Calculations on a (110) slab of ScAgCuIn (F-43m) (t_film = 9.2 Å) with r2SCAN+D3(BJ) yield a specific surface energy of 1.59 J/m2.
Calculations on a (100) slab of Ni5Zn2As (I4/mmm) (t_film = 9.0 Å) with PET-OMat-S (machine-learned potential) yield a specific surface energy of 1.60 J/m2.
With PET-OMat-S (machine-learned potential), we obtain for a (001) slab of SrPdP (P2_13) (t_film = 6.4 Å) a specific surface energy of 0.83 J/m2.
Calculations on a (110) slab of wolframite-type scandium tantalate (t_film = 3.7 Å) with MACE-MPA-0 (machine-learned potential) yield a specific surface energy of 1.02 J/m2.
With r2SCAN+SOC, we obtain for a (100) slab of Pd5In2Ge (Pbam) (t_film = 14.0 Å) (remark: doubtful: it includes the strain energy of another functional's geometry) a specific surface energy of 1.04 J/m2.
Calculations on a (110) slab of Ba3CuIn (C2/m) (t_film = 8.4 Å) with HSE06 (remark: doubtful: it includes the strain energy of another functional's geometry) yield a specific surface energy of 0.31 J/m2.
With PBEsol, we obtain for the (100) surface of Y3AsS2 (Immm) (3.9 Å film) a specific surface energy of 1.23 J/m2.
Calculations on a (001) slab of SrMg2Rh (Cmcm) (t_film = 8.0 Å) with LDA (remark: doubtful: it includes the strain energy of another functional's geometry) yield a specific surface energy of 0.85 J/m2.
With SevenNet-l3i5 (machine-learned potential), we obtain for a (10-11) slab of Rh3Al4 (R-3m) (t_film = 10.7 Å) a specific surface energy of 1.70 J/m2.
Calculations on the (110) surface of La8Zn (I4/mmm) (15.1 Å film) with HSEsol (remark: doubtful: it includes the strain energy of another functional's geometry) yield a specific surface energy of 0.74 J/m2.
With PBEsol, we obtain for a (010) slab of ScPdAu4 (C2/m) (t_film = 8.6 Å) a specific surface energy of 1.38 J/m2.
Calculations on a (11-20) slab of LiCaSn (P-6m2) (t_film = 4.9 Å) with mBEEF (remark: doubtful: it includes the strain energy of another functional's geometry) yield a specific surface energy of 0.71 J/m2.